Computed values

crystal & symmetry & case & theory & remark & result & experiment \\
\hline
Al4SnGeTe2 & I-4 & -2.4% uniaxial strain along [110] & PBEsol & doubtful & orientationally averaged effective hole mass (harmonic average) 0.182 mₑ & - \\
lithium magnesium beryllium nitride (Li2MgBeN2) & R3m, no. 160 & - & PBEsol+SOC & - & orientationally averaged effective hole mass (harmonic average) 0.763 mₑ & - \\
Sc2CF2 & R-3m, no. 166 & +0.75% shear strain between [11-20] and [0001] & r²SCAN+D3(BJ) & doubtful & orientationally averaged effective hole mass (harmonic average) 1.071 mₑ & - \\
SbGaO2S & P4mm, no. 99 & - & PBEsol & - & orientationally averaged effective hole mass (harmonic average) 0.573 mₑ; G_VRH 23.56 GPa; E_VRH 65.83 GPa; elastic stiffness coefficient c11 186.0 GPa; elastic stiffness coefficient c12 126.0 GPa & - \\
KGeO2H & Cmcm & - & mBJ & doubtful & orientationally averaged effective hole mass (harmonic average) 2.865 mₑ & - \\
MgBe3Ge4P8 & C2 & -2.25% biaxial strain in the (001) plane & PBEsol & - & orientationally averaged effective hole mass (harmonic average) 0.312 mₑ; average in-plane stress (tensile positive) -4.198 GPa & - \\
lanthanum aluminum tantalum oxide (LaAlTa2O8) & I-4, no. 82 & - & PBEsol & - & orientationally averaged effective hole mass (harmonic average) 1.545 mₑ & - \\
CdAlNO & Pmc2_1, no. 26 & - & LAK & - & orientationally averaged effective hole mass (harmonic average) 1.116 mₑ & - \\
rubidium magnesium silver telluride (RbMgAgTe2) & I-4m2, no. 119 & - & PBEsol & doubtful & orientationally averaged effective hole mass (harmonic average) 0.986 mₑ & - \\
zinc indium sulfide (Zn5In2S8) & I-4m2, no. 119 & -1.6% uniaxial strain along [110] & PBEsol & - & orientationally averaged effective hole mass (harmonic average) 0.519 mₑ; strain energy E_s 0.788 meV/atom; uniaxial stress (tension positive) -0.677 GPa & - \\
CaGa2S4 & I4/m & - & PBEsol & doubtful & orientationally averaged effective hole mass (harmonic average) 0.787 mₑ & - \\
ordered Cs0.5Rb0.5BrCl2 & R-3m, no. 166 & - & r²SCAN+rVV10 & - & orientationally averaged effective hole mass (harmonic average) 1.900 mₑ & - \\
3R-gallium selenide & - & +1.5% uniaxial strain along [11-20] & r²SCAN+D3(BJ) & - & orientationally averaged effective hole mass (harmonic average) 0.302 mₑ; strain energy E_s 1.533 meV/atom; uniaxial stress (tension positive) 1.383 GPa & GaSe (phase not stated): hole mass 0.5 m_e (density-of-states, approximate value, p-type, Hall constant) \\
C8H9BrN2O3 & P-1 & - & rVV10 & doubtful & orientationally averaged effective hole mass (harmonic average) 5.902 mₑ & - \\
C6H3F3 & C2/c & at 3 GPa & HSE12 & doubtful & orientationally averaged effective hole mass (harmonic average) 4.583 mₑ & - \\
InGa7Se5S3 & P3m1 & -4.5% biaxial strain in the (0001) plane & r²SCAN+D3(BJ) & - & orientationally averaged effective hole mass (harmonic average) 0.425 mₑ; strain energy E_s 43.37 meV/atom; average in-plane stress (tensile positive) -6.912 GPa & - \\